Computed values

| Compound | Space group | System | Method | Remark | Result |
|---|---|---|---|---|---|
| gas-phase reaction AlF3 → AlF2 + F | - | - | a collision-limit estimate on ωB97M-V//PBE0-D3(BJ) | not checked against measurements | log10 of an upper bound on the high-pressure rate constant in s⁻¹ (200 °C) -53.5; log10 of an upper bound on the high-pressure rate constant in s⁻¹ (300 °C) -41.1; log10 of an upper bound on the high-pressure rate constant in s⁻¹ (400 °C) -32.4 |
| 3C-SiC | F-43m | Ir on Si's site, charge +1 | HSE06 | from a small supercell, whose images affect the defect strongly | distance from Ir to C (the 4 nearest C) 1.97 Å; stretching force constant between Ir and C (the 4 nearest C) 12.5 eV/Å² |
| third transition state in the aqueous cleavage of the Si-N bond of Si(NH2)3-NHBH2 (a cluster model of SiBN) by acid hydrolysis with H3O⁺ | - | 3 further explicit waters, etchant at 1 mol/L, associative path; at this point: Si-O forms and 2 H transfers | ωB97M-V/SMD//B3LYP-D4 | - | Si-N Wiberg bond order (bond to the leaving group) 0.62; intrinsic atomic orbital charge on the central Si 1.72 e; intrinsic atomic orbital charge on the leaving N -0.92 e; Si-O Wiberg bond order (forming bond) 0.38 |
| gas-phase reaction SiOF(OH)⁻ → SiF(OH)⁻ + O | - | - | ωB97M-V//ωB97X-D3(BJ) | not checked against measurements | dissociation energy at 0 K 6.48 eV |
| isolated Ir adatom on strained Ru(0001) (in-plane εxx = εyy = −1.5%) | - | - | RPBE | the same calculation in r2SCAN+rVV10 missed its lab check on metal adatoms | adsorption energy from the free atom (negative if bound) -5.297 eV |
| the aqueous reaction HCl + Al(OH)2(SbH2)(H2O) → AlCl(OH)2(H2O) + SbH3 | - | undissociated molecules at 1 mol/L in pure water, no explicit solvent | ωB97M-V/C-PCM//B3LYP-D4 | checked against only a few measurements | Gibbs energy of reaction at 25 °C -119.4 kJ/mol |
| CH₂OH(ads) → CHOH(ads) + H(ads) on Al₃Sc(111) with mixed Al/Sc termination | - | - | harmonic transition-state theory on rev-vdW-DF2 | this method missed its lab check on barriers | log10 of the forward rate constant in s⁻¹ (200 °C) 1.8; log10 of the forward rate constant in s⁻¹ (300 °C) 3.7; log10 of the forward rate constant in s⁻¹ (400 °C) 5.1; log10 of the backward rate constant in s⁻¹ (300 °C, per site at unit coverages) 2.0 |
| a-InGaZnO₄ (low density, 5.53 g/cc) | - | Ga atom (bonded to 4 O; to 5 O without the defect; 2.24 Å from the defect) at an O vacancy holding one H (charge -1; as H on metal; the missing O was bonded to 1 Ga and 3 Zn; nearest metals Zn at 2.0 Å, Ga at 2.2 Å, Zn at 2.5 Å, Zn at 2.5 Å and Zn at 2.7 Å) | r2SCAN | not checked against measurements; a learned potential made the glass; it may ionize in a larger cell; metals trap two of the electrons, and in HSE06 such forms are almost never as stable as charge +1; without the cell's charged background, about 0.2 eV higher per unit of positive charge; with the core hole its sign may differ | initial-state Ga 1s binding-energy shift (relative to its element's mean in the defect-free film) 0.90 eV; initial-state Ga 1s binding-energy shift (relative to the same atom without the defect) 0.74 eV |
| (2×1)-reconstructed Si₀.₅Ge₀.₅(100) with each dimer atom capped by one Cl | - | reaction BCl3 → BCl2* + Cl* (with further changes of bonds, opening one of the surface's Si-Ge bonds), cell footprint 1.22 nm² | optB88-vdW//r2SCAN+rVV10 | r2SCAN+rVV10 missed its lab check on barriers; one random arrangement of the alloy | activation barrier (from the adsorbed state) 1.68 eV; transition-state energy (relative to the separated reactants) 1.33 eV |
| gas-phase dissociative electron attachment e⁻ + EtCHO → CH2CH2CHO⁻ + H | - | parent molecule: propanal | PBE0-D3(BJ)//ωB97X-D3(BJ) | not checked against measurements | thermochemical threshold energy at 0 K 3.55 eV |
| Ni adatom on Ni/Si-terminated fluorite NiSi2(331) | - | unreconstructed surface, lowest-energy termination | PBEsol | the same calculation in r2SCAN missed its lab check on pure metals' adatoms; a lower path may exist; this ideal face wouldn't be stable in equilibrium | migration barrier (along [-110]) 1.65 eV; migration barrier counted from the lowest metastable state on its path (along [-110]) 1.63 eV; migration barrier (across [-110]) 2.43 eV |
| contact between (111)-oriented fcc Cu and (110)-oriented CsCl-type NiAl | - | layers listed bottom to top, 20:9 commensurate supercell, up to 2% strain, close-packed directions misaligned by 14° between successive crystals | r2SCAN + Landauer transport | this method missed its lab check on sharp joins of pure metals; an idealized interface | specific resistance 0.364 fΩ m²; mean electron reflection probability (incident from the lower Cu) 31.4 %; mean electron reflection probability (incident from the upper NiAl) 24.5 %; Landauer conductance per area 0.7671 ×10¹⁵ S/m² |
| gas-phase electron-impact dissociative ionization MoO₂I + e⁻ → I⁺ + MoO₂ + 2e⁻ | - | - | PBE0-D3(BJ)//ωB97X-D3(BJ) | not checked against measurements; includes a large, rough spin-orbit shift | thermochemical threshold energy at 0 K 13.56 eV |
| Ti(0001)-supported Mo4 cluster | - | most stable flat-lying geometry | PBEsol | the program warned about an electronic state; the slab's magnetism may be an artefact | shortest Mo-Mo distance within the cluster 2.47 Å; shortest distance to a surface Ti atom 2.44 Å; net Hirshfeld spin moment on the cluster 0.0 μB; adhesion energy against the free cluster frozen in this shape (positive if bound) 14.36 eV |
| gas-phase reaction HfCpEt3 → HfCpEt2 + Et | - | - | a collision-limit estimate on ωB97M(2)//PBE0-D3(BJ) | not checked against measurements | log10 of an upper bound on the high-pressure rate constant in s⁻¹ (200 °C) -14.3; log10 of an upper bound on the high-pressure rate constant in s⁻¹ (300 °C) -8.3; log10 of an upper bound on the high-pressure rate constant in s⁻¹ (400 °C) -4.2 |
| L21 CuRh₂Sn | - | (110) single crystal, transport along [11̄0], fully diffuse surface scattering (p = 0) | r2SCAN + a Boltzmann size-effect model | not checked against measurements; its bulk resistivity comes from a calculation that missed its lab check | thin-film resistivity at 295 K (5 nm thick) 11.1 μΩ cm; thin-film resistivity at 295 K (10 nm thick) 8.11 μΩ cm; thin-film resistivity at 295 K (20 nm thick) 6.40 μΩ cm |
| GaMe3 adsorbed on Ge(100)-(2×1), with one Cl on each dimer atom | - | coverage 0.78 per nm², intact | ωB97M-V//r2SCAN+rVV10 | not checked against measurements; at best metastable, as a reacted form is lower in r2SCAN+rVV10 | adsorption energy (negative if bound) -0.39 eV |
| PdAl | P213 | off-center Cl on Pd's site | PBEsol | not checked against measurements | formation energy relative to that of Cl's most stable site (extreme Pd-rich limit, where a native defect costs no energy) 1.82 eV; formation energy relative to that of Cl's most stable site (extreme Al-rich limit, where a native defect costs no energy) 0.00 eV; formation energy relative to that of Cl's most stable site (chemical potentials midway between their two extremes) 0.22 eV |
| clean Cu(111) surface | - | reaction RuO4 → RuO3* + O* at a full inhibitor layer of aniline (bound by aniline → C6H6N* + ½ H2; 5.4 per nm²), less one molecule per cell,, 1.48 nm² slab cell, gas phase at 10 Pa | transition-state theory on rev-vdW-DF2//r2SCAN+rVV10 | not checked against measurements; from a constrained structure, not a true saddle; the rate leaves out the wait in a deeper state, so may be far too fast; the top may be a constrained point on the way into the layer; with estimated vibrations | log10 of the reverse rate constant in s⁻¹ (250 °C) -5.8; log10 of the reaction probability per collision (250 °C) -10.2 |
| aqueous cleavage of the Ge-O bond of GeH2(GeH3)-OH (a cluster model of germanium) by HF2⁻ | - | associative pathway, 3 additional explicit waters, etchant concentration 1 mol/L | B3LYP-D4/C-PCM | this method missed its lab check; rough, as its top isn't a saddle | Gibbs energy rise at 25 °C (between the two points that set ωB97M-V's barrier) 54.8 kJ/mol |
| GaN in the NaCl (B1) structure with 18.8% zirconium on the metal sites and compensating metal vacancies on 6.25% of them | - | 0 GPa, Ga₃₆Zr₉N₄₈ quasirandom supercell, single configuration | LDA | not checked against measurements | lattice constant a 4.288 Å |
| wurtzite AlN with La on 33.3% of the cation sites | - | (0001) film at +1% biaxial strain, one quasi-random Al32La16N48 cell, single domain | r2SCAN+rVV10 | not checked against measurements | elastic constant C11 191 GPa; elastic constant C12 107 GPa; elastic constant C13 100 GPa; elastic constant C33 233 GPa; elastic constant C44 46 GPa |
| wurtzite-structure AlN with 8.33% of its cation sites occupied by La | - | (0001) film, biaxial strain ε = -1%, one quasi-random cation arrangement in an Al₄₄La₄N₄₈ cell | r2SCAN+rVV10 | - | mean Born effective charge of Al (perpendicular to c) 2.57 e; mean Born effective charge of Al (along c) 2.71 e; mean Born effective charge of La (perpendicular to c) 3.84 e; mean Born effective charge of La (along c) 3.88 e; mean Born effective charge of N (perpendicular to c) -2.68 e; mean Born effective charge of N (along c) -2.81 e |
| non-crystalline Ga-Zn oxide of metal composition Ga:Zn = 1:2 | - | O atom (bonded to 1 Ga and 2 Zn; 3.60 Å from the defect) at interstitial H (charge -1; as a hydroxyl; nearest metals Zn at 2.3 Å, Zn at 2.4 Å, Ga at 2.6 Å, Ga at 2.6 Å and Ga at 2.9 Å) | r2SCAN | not checked against measurements; a learned potential made the glass; metals trap two of the electrons, and in HSE06 such forms are almost never as stable as charge +1; without the cell's charged background, about 0.2 eV higher per unit of positive charge; with the core hole its sign may differ | initial-state O 1s binding-energy shift (relative to its element's mean in the defect-free film) -0.07 eV; initial-state O 1s binding-energy shift (relative to the same atom without the defect) 0.11 eV |